Computed values

| crystal | system | theory | remark | energy change of reaction from isolated reactants to adsorbed products [eV] |
|---|---|---|---|---|
| bare W(110) | reaction [C6H6N]* + HfI4 → I* + [C6H6N]HfI3* at a full inhibitor layer of aniline (bound by aniline → C6H6N* + ½ H2; 2.7 per nm²), 1.48 nm² cell | optB88-vdW//r²SCAN+rVV10 | not checked against measurements | -1.36 |